* β-ZrF₄ (100) surface, reaction Zr(OCH3)3* + F* + CH3OH(g) → Zr(OCH3)4* + HF(g) at a top Zr atom (originally bonded to 6 F), 1.54 nm² surface cell: r2SCAN+rVV10 (remark: not checked against measurements; a state may be metastable) reaction energy of the ligand's uptake 0.54 eV
* zinc blende Si₀.₅Ge₀.₅, H interstitial complexed with a Si vacancy defect (Hᵢ–Vac(Si)), an ordered alloy, charge 0, spin 1/2, about Cs symmetry, nucleus: Si with 4 Ge at 2.40 Å, 6.05 Å from the atom with the most spin: HSE06 (remark: the isotropic part lacks core polarization) smallest-magnitude principal value of the ²⁹Si hyperfine tensor -9.26 MHz, ²⁹Si A-tensor principal component of second-largest magnitude -9.74 MHz, ²⁹Si principal hyperfine coupling constant of largest magnitude -15.9 MHz
* Sn on In's site with added H near the interface of amorphous HfO2 on amorphous In2O3, 3.0 Å into the amorphous In2O3 from interface 1: HISS (remark: one site in one model; not checked against measurements) binding energy of H relative to a free H atom (positive if bound), Fermi level at the CBM of amorphous In₂O₃ 3.29 eV
* clean Ru(0001) surface, inhibitor layer of benzaldehyde (bound by benzaldehyde → C7H5O* + ½ H2), 1.57 nm² supercell: r2SCAN+rVV10 (remark: this method missed its lab check on layers' densities and losses) areal density at saturation (limit: no sites left, or further molecules bound more than 2.0 eV less strongly than the first) 2.5 molecules per nm²
* SiMe3Cl adsorbed on amorphous Si2N2O with 1.7 NH2, 3.4 OH and 3.4 NH per nm², adsorbed as the whole molecule, 0.85 per square nanometre: r2SCAN+rVV10 (remark: one small patch, and a learned potential made the glass; the surface is metastable, as it has a lower form) deformation energy of the surface 0.03 eV, molecular deformation energy on adsorption 0.02 eV, interaction energy of the strained adsorbate and surface in the distortion/interaction analysis -0.63 eV, change in nonlocal dispersion energy on adsorption -0.31 eV
* polar orthorhombic (Pca21) HfO2 with Sn on 25% of the cation sites, stress-free, one quasi-random Hf24Sn8O64 cell, uniform polarization reversal through the tetragonal structure: LDA (remark: not checked against measurements; the tetragonal structure is distorted) ferroelectric switching energy barrier 63.0 meV per formula unit, ΔE(reversed − initial), same dopant site occupancy 0.1 meV per formula unit, ½ΔP on switching, c-axis component 50.4 μC/cm2
* a-In-Ga-O (cation ratio In:Ga = 1:5), O atom (bonded to 2 In and 2 Ga; 2.78 Å from the defect) at an O vacancy (charge +2; the missing O was bonded to 1 In and 2 Ga; nearest metals Ga at 2.0 Å, In at 2.4 Å, Ga at 2.5 Å, Ga at 3.4 Å and Ga at 3.7 Å): HSE06 on r2SCAN geometries (remark: such values missed their lab check; a learned potential made the glass; the structure isn't a minimum in HSE06; includes a lasting rearrangement of the glass) ¹⁷O quadrupole coupling constant (C_Q) -3.28 MHz
* native oxide of molybdenum, modeled as amorphous MoO₃ with 4.1 OH per nm², inhibitor layer of aniline (bound by aniline + OH* → C6H6N* + H2O), 1.46 nm² supercell: rev-vdW-DF2//r2SCAN+rVV10 (remark: r2SCAN+rVV10 missed its lab check on layers' densities and losses; one patch of a glass that a learned potential made; this layer may not form) ΔE per molecule added, θ = 0 → 0.7 nm⁻² -0.10 eV, ΔE per molecule added, θ = 0.7 → 1.4 nm⁻² 0.21 eV, ΔE per molecule added, θ = 1.4 → 2 nm⁻² 0.01 eV, ΔE per molecule added, θ = 2 → 2.7 nm⁻² 0.06 eV, ΔE per molecule added, θ = 2.7 → 3.4 nm⁻² 0.73 eV
* a-InGaZnO₄ functionalized with OH at 6.9 groups/nm², surface Ga atom (bonded to 5 O; 2.1 Å below the adsorbate-free surface's top heavy atom) beside intact adsorbed InCl3, adsorbed at a surface density of 0.86 × 10¹⁴ per cm²: PBEsol ΔSCF on r2SCAN+rVV10 geometries (remark: its lab check passed, but had no case like this; one small patch, and a learned potential made the glass; the surface is metastable, as it has a lower form; partly dissociated, with a bond stretched by over 18%; its calibration, in a metal, may not carry over; a bond of the surface opens) binding energy E_b of the gallium 2p3/2 level with respect to the vacuum level of the surface without adsorbates (calibrated to one measured line) 1121.63 eV
* gaseous Au(PH3), name: (phosphine)gold: ωB97X-D3(BJ) Hirshfeld atomic charge of Au -0.17 e, phosphine Hirshfeld charge 0.17 e, Hirshfeld spin density on Au 0.83, Hirshfeld spin population of the coordinated phosphine 0.17
* GeClBr⁺ + Br + 2e⁻ channel in electron ionization of gaseous GeClBr₂: B2GP-PLYP-D3(BJ)//ωB97X-D3(BJ) (remark: not checked against measurements) thermodynamic threshold (T = 0 K) 11.26 eV
* monoclinic HfO₂, H interstitial complexed with a C substitutional on O (Hᵢ–C(O)), O sublattice position coordinated by 3 Hf atoms, mean separation 2.08 Å, total spin magnetization 0 μB (charge state +3), 1 μB (charge state +2), metastable state of the +2 defect: DD-r2SCAN (remark: it has rearranged away from the named sites; one charge is never the lowest (negative U); the carrier changes its orbital on the way; from an extrapolated curve; such barriers missed their lab check, and real ones can be far lower) E_b,n (classical, CC diagram, q = +3 before capture) 0.04 eV
* one H2O molecule on free-standing monolayer 1H-WS2 with two S vacancies, one in each face and as close as they can be: r2SCAN+rVV10 (remark: r2SCAN+rVV10 missed its lab check on the few such cases measured; one such state, which may not be the lowest) energy relative to the free gas (dissociated and chemisorbed) -1.33 eV
* gas-phase reaction PbBr2 → PbBr + Br: a collision-limit estimate on ωB97M(2)//PBE0-D3(BJ) (remark: not checked against measurements; spin-orbit coupling is treated only roughly) upper bound on log10(k∞/s⁻¹) at 200 °C -14.7, upper bound on log10(k∞/s⁻¹) at 300 °C -9.4, upper bound on log10(k∞/s⁻¹) at 400 °C -5.7
* aqueous conversion of [In(C2H4NO2)2(H2O)2]⁺ (octahedral, singlet, ligand bound by 2 amine N and 2 carboxyl O) to [In(C2H4NO2)2(H2O)3]⁺ (capped octahedral, singlet, ligand bound by 2 amine N and 2 carboxyl O), balanced by liquid water; ligand, in any protonation state: glycinate: ωB97M-V/SMD//B3LYP-D4 with 12 explicit outer waters and a learned potential's vibrations (remark: not checked against measurements; unsure by about 10 kJ/mol) Gibbs energy change under standard-state conditions at 25 °C 5.0 kJ mol⁻¹
* α-cristobalite SiO2(101) with 4.9 single silanols per nm², band of the bend of OH bonded to Hf and Si (mixed with the bend of OH bonded to Si; motion of the slab's own bonds; 2 modes per cell) at the reacting site before the step Hf-O-H* + SiH3(NiPr2) → Hf-O-SiH3* + HNiPr2 (earlier: HfCl4 binds at O-H and loses Cl as HCl, then H2O replaces the grafted group's Cl with OH, releasing HCl (three times)), 1.6 nm² cell: PBEsol (remark: not checked against measurements; rough, from few k-points) infrared intensity per cell, sum of the two in-plane polarizations 430 km/mol
* HfSi₂ in No. 63, C substitutional on Si (CSi), Si 4c site with nearest-neighbor Si at 2.58 Å: RPBE + defect scattering theory (remark: not checked against measurements) orientationally averaged specific residual resistivity (dilute limit) 32.2 μΩ cm per at.%
* reaction RuO4* → RuO3* + O* on Al-terminated RuAl(100) precovered with 4.7 C2H5 per nm², surface cell area 1.07 nm²: RPBE//rev-vdW-DF2 (remark: the layer rearranges into a higher form than its reference, and a lower one may exist; only an estimate, as no saddle converged) activation energy from the adsorbed reactant 0.06 eV, TS energy vs. gas-phase reactant -3.51 eV, ΔE_TS relative to the clean surface (gas-phase reference for both) 2.01 eV
* wurtzite AlN in No. 186, C substitutional on Al (CAl), charge state -1, off-center C, phonon-carrier scattering neglected, directionally averaged: HSE06 (partly with r2SCAN force constants) + T-matrix and Boltzmann transport (remark: the same calculation in r2SCAN missed its lab check on dopants that give free carriers; the defect's scattering is probably a little low) n_defect for a 10% reduction in κ_L at 300 K 7.8e+18 cm⁻³, n_defect for a 50% reduction in κ_L at 300 K 1.1e+20 cm⁻³
* polar dissociation of an isolated PtOCl molecule to PtO⁺ and Cl⁻ by electron impact: r2SCAN-D4//ωB97X-D3(BJ) (remark: not checked against measurements; a ground state's spin is unsure) thermodynamic threshold (T = 0 K) 10.02 eV
* the asymmetric 78° grain boundary (1 -2 4)/(-1 0 1) in FeB-type TiSi: PBEsol (remark: not checked against measurements; a lower structure may exist) grain boundary energy per unit area 1.5 J m-2
* hexagonal La₂O₃ in No. 164, Al substitutional on La (AlLa), total magnetic moment 0 μB for q = 0 and 1 μB for q = -1: HISS (remark: depends on the cell's size; this method missed its lab check) (0/-) thermodynamic transition level above the valence band edge 5.47 eV, (0/-) thermodynamic transition level below the conduction band edge 0.42 eV
* isolated system of one neutral nitrogen atom and one neutral zinc atom, lowest electronic state found, relative to the separated-atom limit: scalar-relativistic CCSD(T) (remark: not checked against measurements) interaction energy at a separation of 0.4 Å 842.4 eV, interaction energy at a separation of 0.45 Å 588.7 eV, interaction energy at a separation of 0.5 Å 418.4 eV, interaction energy at a separation of 0.6 Å 224.2 eV, interaction energy at a separation of 0.7 Å 129.0 eV, interaction energy at a separation of 0.8 Å 77.92 eV
* Si-I, substitutional In impurity complexed with a substitutional C impurity (InSi–CSi), lowest-energy configuration for each charge state: DD-r2SCAN (0/-) thermodynamic transition level above the valence band edge 0.10 eV, pressure coefficient of ε(0/-1) − E_V -3 meV/GPa, pressure coefficient of the (0/-1) transition level relative to the conduction band, as depth below the CBM -14 meV/GPa